Computed values

formula; symmetry; method; remark; excess enthalpy over a mechanical mixture of P63/mmc MoIr3 and P63/mmc MoPt3 [meV/atom]
Mo2Ir3Pt3; Pm; revTPSS; doubtful: it includes the strain energy of another functional's geometry; 69.42